Computed values

IrFe [Pm$\bar{3}$m, #221] by DFT-r2SCAN => magnetization M 0.0 μB per atom
ErYO$_{6}$Se [P2$_{1}$/c, #14] by r2SCAN+rVV10 (remark: 4f moments left out) => magnetization M 0.0 μB per atom